A (100) slab of tetragonal Heusler FeRh₂Sn (8.2 Å thick layer) was studied in HSE06 (remark: doubtful), where its spin polarisation near the Fermi level equals -2.88 %.
Within r2SCAN+D3(BJ), neutral vanadium on the Hf site in HfZrVS₆ [R3] (36 atoms/cell) is found to have a spin polarisation near the Fermi level of 85.82 %, a net spin moment of the cell of 5.002 μB and a largest spin moment on one atom of 1.340 μB.
A film with its surfaces parallel to the (001) planes of MnAl₂Ge (thickness t ≈ 8 Å (ordered-cell indices)) was studied in BEEF-vdW (remark: doubtful), where its spin polarisation near the Fermi level equals -55.06 %.
Within vdW-DF-cx, Pt-site Cd (Cd_Pt) in L10 NiPt (with 6.25% cadmium) (remark: doubtful) is found to have a spin polarisation near the Fermi level of -30.92 %, a net spin moment of the cell of 13.68 μB and a largest spin moment on one atom of 0.622 μB.
Within rMS-RPBEl, Pr-site Bi (Bi_Pr) in KPrS₂ [R3̄m] (1/7 substitution) is found to have a spin polarisation near the Fermi level of 100 %, a net spin moment of the cell of 12 μB and a largest spin moment on one atom of 1.915 μB.
Ca5Ir3S9O3 [P-62m] was studied in HSE06, where its spin polarisation near the Fermi level equals 43.44 % and its largest spin moment on one atom equals 0.313 μB.
Within r2SCAN, a (100) slab of LaRuFeP₂ [I4̄m2] (3.9 Å thick layer) is found to have a spin polarisation near the Fermi level of -23.88 % and a largest spin moment on one atom of 2.114 μB.
A (001) slab of scheelite CeNbO₄ (5.6 Å thick layer) was studied in PBEsol, where its spin polarisation near the Fermi level equals 99.93 % and its largest spin moment on one atom equals 0.935 μB.
Within r2SCAN, Ca₂Mn₃NiAs₄ [P4̄m2] is found to have a spin polarisation near the Fermi level of -17.61 % and a largest spin moment on one atom of 4.080 μB.
A (100) slab of CaCoMnGe₂ [I4̄m2] (5.9 Å thick layer) was studied in r2SCAN (remark: doubtful), where its spin polarisation near the Fermi level equals -18.25 %.
Within SOGGA11, Sc substituting for U in UNi2Al3 [Cmmm] (1 in 6) is found to have a spin polarisation near the Fermi level of 7.74 % and a net spin moment of the cell of 1.466 μB.
Within vdW-DF-C09, Cs₂KVCl₆ [Fm3̄m] is found to have a spin polarisation near the Fermi level of 100 % and a largest spin moment on one atom of 1.937 μB.
CePt₃B [Pm3̄m] was studied in v2-sregTM, where its spin polarisation near the Fermi level equals 49.91 % and its largest spin moment on one atom equals 0.741 μB.
A neutral Cr-on-Ti antisite in Cu2Ti3CrS8 [R-3m] (28-atom cell) was studied in r2SCAN+rVV10 (remark: not the ground state; doubtful), where its spin polarisation near the Fermi level equals -12.44 % and its net spin moment of the cell equals 8.421 μB.
SmAgPb [P63mc] was studied in HSE06, where its spin polarisation near the Fermi level equals 78.51 % and its largest spin moment on one atom equals 5.308 μB.
Within LDA, a sheet of MnNiS4 [C2/m] (1 layer) (remark: doubtful) is found to have a spin polarisation near the Fermi level of -24.19 %.